Simulation summary

According to DFT-r2SCAN, LuCaCsF₆ in F4̄3m has a centre of the filled Cs p states of -4.97 eV. At the DFT-r2SCAN level, CaB₂C₆ in F222 shows a volume of 11.5 Å³ per atom. At the DFT-r2SCAN level, LiNbO3-type ScFeO₃ shows a largest altermagnetic splitting of 0.11 eV and a lead of the best altermagnetic order over the best other of 73.4 meV per magnetic atom. According to r2SCAN+rVV10, SnCdTl₂Te₄ in I4̄2m has a hole mass in the heaviest direction of 1.35 mₑ, a density-of-states mass of the holes of 0.49 mₑ, a holes' distance to the next band at their edge of 0.63 eV and a holes' least distance to the next band, among the states near their edge of 0.54 eV. According to DFT-r2SCAN, Lu₂Sr₃O₅Cl₂ in I4/mmm has an energy of formation of -3.29 eV per atom. At the DFT-r2SCAN level, YHg2 in P6/mmm shows a shear modulus of 34 GPa and a Young's modulus of 89 GPa. According to DFT-r2SCAN, Li2SiS3 in Cc has a net moment of 0.00 μB per atom. At the r2SCAN+U level, IrCo₃O₆ in R3 shows a volume of 9.9 Å³ per atom. According to r2SCAN+U, dichromium pentoxide in I2₁3 has a volume of 27.3 Å³ per atom. According to DFT-PBE, Al₇Sc₂ in C2/m has a density of 2.84 g/cm³, a cohesive energy of 3.87 eV/atom and a states at Fermi level of 0.26 per eV per atom. According to DFT-r2SCAN, ZrBa₂GeO₆ in R3̄m has a density of 6.33 g/cm³, an energy above competing phases of 17 meV/atom and a cohesive energy of 6.10 eV/atom. At the DFT-r2SCAN level, TlMgLu in P6̄2m shows a shear modulus of 47 GPa and a Young's modulus of 112 GPa. At the DFT-r2SCAN level, MoScC₂ in P6₃/mmc shows a bulk modulus of 255 GPa. At the DFT-r2SCAN level, TiRh₃Te₆ in P3̄1c (no spin) shows a density of 7.93 g/cm³, a cohesive energy of 4.01 eV/atom and a states at Fermi level of 0.703 per eV per atom. At the DFT-PBE level, BiRbS₂ in R3̄m shows a density of 5.05 g/cm³, an energy above competing phases of -59 meV/atom and a cohesive energy of 3.14 eV/atom. According to DFT-PBE, CuTi₅As₃ in P6₃/mcm has a volume of 15.2 Å³ per atom. At the DFT-HSE06 level, magnesium silicofluoride in R3̄ shows a calculated least direct gap of 10.11 eV, a density of 2.89 g/cm³ and an energy above competing phases of -41 meV/atom. At the DFT-r2SCAN level, ZnCu₂O₂ in P4₁2₁2 shows a calculated band gap of 0.72 eV. At the DFT-PBE level, TiK₂S₃ in Cmc2₁ shows a calculated least direct gap of 1.21 eV. At the r2SCAN+U level, Ni₂AgKF₆ in Pmc2₁ shows a density of 5.02 g/cm³ and an energy above competing phases of 10 meV/atom. Experiment gives AlF3 (R-3c) a band gap of 11.0 eV (approximate value). According to DFT-HSE06, aluminum trifluoride in Pm3̄m has a calculated band gap of 10.12 eV. According to DFT-r2SCAN, GaAuZn₂O₄ in R3m has an energy of formation of -1.46 eV per atom. At the r2SCAN+rVV10 level, Lu₂CCl₂ in R3̄m shows a density of 7.18 g/cm³, an energy above competing phases of -51 meV/atom and a cohesive energy of 5.78 eV/atom. According to r2SCAN+U, SrNiTi2O6 in R3 has a largest atomic moment of 1.71 μB, a magnetisation of 0.00 T and a lead of parallel spins over the best other order of -2.5 meV per magnetic atom.